Task: estimate the r2SCAN+rVV10 result for the reaction aniline → C6H6N* + H* (by C-H scission) on H-terminated Ru(0001) with one H atom in every fcc hollow (1.01 nm² cell) (remark: not checked against measurements).
Answer: reaction energy (from the separated reactants to the adsorbed products, with the surface annealed) 1.18 eV